Crystal & Symmetry & Case & Theory & Remark & Result & measured \\
\hline
Cu3Au-type PdAu$_3$ & - & - & GGA-PBEsol & without LO-TO splitting & highest Γ-point phonon frequency 174 cm⁻¹ & - \\
Sr$_3$CdFe$_2$O$_6$ & C2/m, #12 & ε$_{biax}$ = +0.8% in the (100) plane & GGA-PBE & - & unit cell dimension a 8.964 angstrom; b-axis lattice constant 5.837 angstrom; c-axis length 6.815 angstrom; mass per unit volume 5.495 g/cm³; average nearest-neighbour interatomic distance 2.140 angstrom; distance from strontium to the closest atom in its first coordination shell 2.658 angstrom & - \\
Cs$_2$NaAuCl$_6$ & I4/mmm, #139 & ε$_{biax}$ = +2.4% in the (110) plane & GGA-PBEsol & - & directional harmonic mean hole mass ⟨1/m$_h$*⟩⁻¹ 2.437 m0 & - \\
cubic strontium fluoride & Fm$\bar{3}$m, #225 & - & PET-OMat-S (machine-learned potential) & without LO-TO splitting & highest Γ-point phonon frequency 271 cm⁻¹ & highest zone-centre phonon 383 cm⁻¹ (fluorite, 300 K) \\
Cd$_3$InAlO$_6$ & R3m, #160 & - & GGA-PBE & doubtful: it includes the strain energy of another functional's geometry & formation energy -1.37 eV per atom & - \\
Pb$_3$Hg$_2$Te$_5$ & C2/m, #12 & - & GGA-PBEsol & - & mean atomic volume 30.7 Å^3/atom & - \\
NiCrS2Br2 & - & sheet & optB86b-vdW & - & electron work function 5.75 eV & - \\
Co$_2$PdNi$_3$ & P3m1, #156 & ε$_{biax}$ = -1.5% in the (0001) plane & GGA-PBEsol & - & strain component in the direction normal to (0001) 0.954 % & - \\